{"compound": "Hf3CSe3", "space_group": "P21/m", "method": "DFT-r2SCAN", "volume [Å³/atom]": 19.4}
{"compound": "SrCa2Ag", "space_group": "P4/mmm", "method": "DFT-r2SCAN", "field gradient Vzz (Sr) [×10²¹ V/m²]": -3.32, "field gradient's asymmetry (Sr)": 0.00, "quadrupole coupling size (Sr) [MHz]": 24.5, "highest NQR line (Sr) [MHz]": 4.08, "field gradient Vzz (Ca) [×10²¹ V/m²]": 0.23, "field gradient's asymmetry (Ca)": 0.00}
{"compound": "Y2RhIrGe2", "space_group": "Pmc21", "method": "DFT-r2SCAN", "energy of formation [eV/atom]": -1.04}
{"compound": "Ta3PdAu", "space_group": "I4mm", "method": "DFT-r2SCAN", "mean interband ε2 from 800 to 2500 nm": 34}
{"compound": "Hf(SeO4)2", "space_group": "P-3m1", "method": "r2SCAN+rVV10 shifted to the HSE06 gap", "refractive index at long wavelengths": 1.76, "electronic permittivity": 3.10, "refractive index at 589 nm": 1.78, "birefringence at long wavelengths": 0.035, "birefringence at 589 nm": 0.035, "Abbe number": 47}
{"compound": "CuZnNiF6", "space_group": "P42nm", "method": "DFT-HSE06", "theoretical band gap [eV]": 4.07}
{"compound": "TaFeGe", "space_group": "P4/nmm", "method": "DFT-r2SCAN", "volume [Å³/atom]": 14.7}
{"compound": "Sc2MgPd9", "space_group": "P4/mmm", "method": "DFT-r2SCAN", "interband ε2 (0.5 eV)": 61, "interband ε2 (0.75 eV)": 24, "interband ε2 (1 eV)": 13, "interband ε2 (1.25 eV)": 12, "interband ε2 (1.5 eV)": 14, "interband ε2 (2 eV)": 20}